When the recoil ejection of H from the surface of AlN(0001), with OH on three in four of the top Al atoms and H2O on the rest (kick along the outward normal to the H atom, which has 1 H-O bond to the surface and is outermost, 1.00 nm² cell at 0 K, one trajectory after a recoil of 6.205 eV) is calculated with r2SCAN molecular dynamics, the upward displacement of the H atom at 1.64 fs is 0.53 Å, the upward displacement of the H atom at 3.81 fs is 1.03 Å, the upward displacement of the H atom at 8.42 fs is 1.55 Å, the upward displacement of the H atom at 15.3 fs is 2.06 Å, the upward displacement of the H atom at 21.46 fs is 2.51 Å and the upward displacement of the H atom at 28.45 fs is 3.01 Å.
We ran r2SCAN molecular dynamics on the recoil ejection of H from the surface of HF/Si(100) at a coverage of 6.8 HF per nm² (starting from the clean p(2×2) buckled-dimer surface) (kick along the outward normal to the H atom, which has 1 H-Si bond to the surface and lies 1.88 Å below the highest atom, 1.18 nm² cell at 0 K, one trajectory after a recoil of 3.729 eV) and found that its upward displacement of the H atom at 42.91 fs is 3.50 Å, its upward displacement of the H atom at 53.41 fs is 4.05 Å and its upward displacement of the H atom at 62.41 fs is 4.52 Å.
When the recoil ejection of H from the surface of mixed NH2/OH/NH-terminated a-Si2N2O (1.7, 3.4 and 3.4 per nm² respectively) (kick along the outward normal to the H atom, which has 1 H-O bond to the surface and lies 1.06 Å below the highest atom, 1.18 nm² cell at 0 K, one trajectory after a recoil of 7.368 eV) is calculated with r2SCAN molecular dynamics (remark: a learned potential made the glass), the upward displacement of the H atom at 1.45 fs is 0.54 Å, the upward displacement of the H atom at 3.05 fs is 1.06 Å, the upward displacement of the H atom at 5.04 fs is 1.52 Å, the upward displacement of the H atom at 9.26 fs is 2.01 Å and the upward displacement of the H atom at 21.58 fs is 2.51 Å.